Crystal; Space group; System; Method; Remark; Surface energy [J/m²]
(3 0 2) cubic Tl2B12H12 surface; Fm-3, #202; -; r2SCAN+rVV10; perhaps lowered by a distortion; 0.20
(3 2 1) tetragonal W5Si3 surface; -; -; r2SCAN meta-GGA; -; 2.58
(02-21) ferroelectric LiTaO3 surface; R3c, #161; -; r2SCAN meta-GGA; -; 1.39
(0001) hexagonal YHf3N4 surface; P63/mmc, #194; -; r2SCAN meta-GGA; -; 2.15
(1 1 1) CrB-type WB surface; -; -; r2SCAN meta-GGA; -; 2.32
(1 1 1) monoclinic NaBi5Ta4O18 surface; Cm, #8; -; r2SCAN meta-GGA; -; 0.90
(1 1 0) spinel CuIn5S8 surface; -; -; r2SCAN meta-GGA; -; 0.46
(1 0 2) tetragonal ZnSiBi2 surface; I-42d, #122; -; r2SCAN+rVV10; -; 0.60
(1 1 0) monoclinic Ag2HgSnSe3S surface; Cm, #8; -; r2SCAN+rVV10; -; 0.39
(2 0 -1) monoclinic Rb2OsO2F4 surface; C2/m, #12; -; r2SCAN+rVV10; -; 0.32
(1 0 0) orthorhombic ZnHfN2 surface; Pna21, #33; -; r2SCAN meta-GGA; -; 1.78
monoclinic N2O4; P21/c; (110) surface; r2SCAN+rVV10; -; 0.16
triclinic (XeF2)(N2O4); P-1, #2; (1 -1 0) facet; r2SCAN+rVV10; -; 0.14
(0 0 1) orthorhombic HfWSi surface; Pnma, #62; -; r2SCAN meta-GGA; -; 2.67
(1 1 -1) triclinic Li5NbO5 surface; P-1, #2; -; r2SCAN meta-GGA; -; 0.61
hexagonal Bi3(TeO6)(BO3); P63, #173; (11-20) facet; r2SCAN meta-GGA; -; 0.67
Zr3N4; Pnma; (302) surface; r2SCAN meta-GGA; may be polar; 1.86
(11-20) 9R Li surface; R-3m, #166; -; r2SCAN+rVV10; -; 0.54
(1 0 -1) triclinic La2B4O9 surface; P-1, #2; -; r2SCAN+rVV10; -; 0.97
(02-21) rhombohedral Sc4ZnAl3 surface; R-3m, #166; -; r2SCAN meta-GGA; -; 1.56
Ag2InGaO4; C2/m; (111) surface; r2SCAN meta-GGA; -; 0.72
(0001) trigonal ZrNbHgC surface; P-3m1, #164; -; r2SCAN meta-GGA; -; 1.56
(1 1 6) tetragonal Ag2MgGeTe4 surface; I-42m, #121; -; r2SCAN meta-GGA; perhaps lowered by a distortion; 0.35
(0 1 0) orthorhombic La5Bi4Se surface; Immm, #71; -; r2SCAN meta-GGA; -; 0.50